According to r²SCAN+U+rVV10, rhombohedral RbMnCl4 (R-3, #148) has a density ρ of 2.89 g/cm3 and a signed distance to the hull of all other phases (positive above) of 41 meV per atom.